Simulation summary

Au [Fm-3m], free-standing 0.41 nm thick (100) film, 2 atomic layers | r²SCAN (remark: this method missed its lab check on elements' work functions) | work function: 5.34 eV
RhSi [Pnma, no. 62], free-standing 0.47 nm diameter [001] nanowire, Rh₄Si₄ per period, 8 atoms in total | r²SCAN (remark: this method missed its lab check on elements' work functions; partly reconstructed from the ideal cut; counted from a Fermi level inside its gap) | work function: 4.26 eV
adlayer of Cp on Mo/N-terminated β-Mo2N(001), 1.62 nm² surface supercell | rev-vdW-DF2 | Φ at 0.6 adsorbates per nm²: 3.90 eV | average Bader charge per adsorbate at a coverage of 0.6 nm⁻²: -0.76 e | Φ at 1.2 adsorbates per nm²: 3.72 eV | average Bader charge per adsorbate at a coverage of 1.2 nm⁻²: -0.79 e | Φ at 1.9 adsorbates per nm²: 3.54 eV | average Bader charge per adsorbate at a coverage of 1.9 nm⁻²: -0.81 e
pseudomorphic Co on Ti(0001), 1 monolayer | r2SCAN+rVV10 (remark: the slab's magnetism may be an artefact) | work function: 4.01 eV | shortest distance between the first layer and substrate Ti atoms: 2.44 Å | magnitude of the Hirshfeld spin population N↑ − N↓ per atom in the top layer: 1.71 μ_B | d-band center of the topmost atomic layer (E_F = 0): -1.52 eV
Ru [P6₃/mmc, no. 194], free-standing 0.94 nm diameter [10-10] nanowire, 24-atom repeat unit | r²SCAN (remark: this method missed its lab check on elements' work functions; magnetic here, unlike the bulk, perhaps spuriously) | work function: 4.30 eV
an adlayer of NO on N/Ti-terminated TiN(100), 1.07 nm² cell | rev-vdW-DF2 | Φ at 16.8 adsorbates per nm²: 6.20 eV | average Bader charge per adsorbate at a coverage of 16.8 nm⁻²: -0.37 e
adlayer of CH₃C on Si-terminated IrSi(011) (axes b < a < c), 1.57 nm² surface supercell | rev-vdW-DF2 (remark: the surface itself rearranges; at best metastable in rev-vdW-DF2) | Φ at 10.2 adsorbates per nm²: 3.43 eV | average Bader charge per adsorbate at a coverage of 10.2 nm⁻²: -0.95 e
iridium (111) surface, bare before adsorption, with 3.9 × 10¹⁴ S atoms/cm² adsorbed, surface unit cell of 0.76 nm² | RPBE//r2SCAN+rVV10 (remark: r2SCAN+rVV10 missed its lab check on level shifts) | work function: 4.96 eV | modification-induced work function change, ΔΦ: -0.40 eV
pseudomorphic Re on Ag(110), 2 monolayers | r2SCAN+rVV10 | work function: 4.89 eV | shortest distance between the first layer and substrate Ag atoms: 2.98 Å | Bader atomic charge averaged over the first layer: 0.02 e | magnitude of the Hirshfeld spin population N↑ − N↓ per atom in the top layer: 0.57 μ_B | d-band center of the topmost atomic layer (E_F = 0): -0.74 eV
Cl-covered tetragonal WSi₂(112) surface with Si termination (atomic Cl adlayer), 1.24 nm² surface supercell | rev-vdW-DF2 | Φ at 0.8 adsorbates per nm²: 4.85 eV | average Bader charge per adsorbate at a coverage of 0.8 nm⁻²: -0.74 e | Φ at 3.2 adsorbates per nm²: 5.43 eV | average Bader charge per adsorbate at a coverage of 3.2 nm⁻²: -0.72 e | Φ at 4.8 adsorbates per nm²: 5.74 eV | average Bader charge per adsorbate at a coverage of 4.8 nm⁻²: -0.71 e
pseudomorphic Cu on Zn(0001), 3 monolayers | r2SCAN+rVV10 | work function: 4.84 eV | shortest distance between the first layer and substrate Zn atoms: 2.57 Å | Bader atomic charge averaged over the first layer: -0.04 e | magnitude of the Hirshfeld spin population N↑ − N↓ per atom in the top layer: 0.00 μ_B | d-band center of the topmost atomic layer (E_F = 0): -2.48 eV
single K adatom on suspended graphene containing a triple vacancy, as-landed position, N_sheet = 69 with PBC | r2SCAN+rVV10 | work function of the atom-bearing side: 3.19 eV